Crystal  System  Theory  Restoring force on Mg at 37.94 fs [eV/Å]  Restoring force on Mg at 45.22 fs [eV/Å]  Restoring force on Mg at 55.34 fs [eV/Å]  Restoring force on Mg at 66.87 fs [eV/Å]  Restoring force on Mg at 77.29 fs [eV/Å]
fluorinated MgO(111), with 13.1 bridging F per nm²  recoil ejection of Mg from the surface, surface-normal outward recoil, Er = 16.58 eV, Mg with 3 Mg-O / 3 Mg-F bonds to the surface, 0.96 Å below the topmost atom, lateral cell 0.91 nm², 0 K, one trajectory  r2SCAN molecular dynamics  3.47  2.50  1.48  0.73  0.34